trigonal CoNiSn2 (space group P-3m1)
functional: r²SCAN
volume per atom: 16.8 A^3/atom